Calculated properties

C2H4P4 (space group Cc) (at 3 GPa) was studied in r2SCAN+D3(BJ), where its electron effective mass equals 0.53 m_0.
Within PET-MAD-S 1.6 (machine-learned potential), Rb3AlF6 (space group I4/m) is found to have a lowest q = 0 optical phonon frequency ν_opt (minus sign if imaginary) of 41.44 cm-1.
Within DFT (PBEsol), HfZr3Co4Pt4In4 (space group P-43m) (spins up-up-down-down) is found to have a mean nearest-neighbour (NN) spacing of 2.766 Å.
ErPdAs (space group F-43m) (using the ErPdSb cell parameters) was studied in WC, where its theoretical E_gap equals 0.00 eV.
Al7N2P2As3 (space group Cm) was studied in SevenNet-0 (machine-learned potential), where its incompressibility equals 92 GPa.
CuCoP2O7 (space group C2) (external pressure of 8 GPa) was studied in hybrid DFT (HSE06), where its max. atomic spin moment m_s equals 2.725 μ_B.
PbHg3S2Se2 (space group Fmm2) was studied in hybrid DFT (HSE06), where its average volume per atom equals 29.9 Å³/atom.
Within MACE-MPA-0 (machine-learned potential), Ti2Ru (space group P-3m1) is found to have a formation energy per atom of -0.48 eV/atom.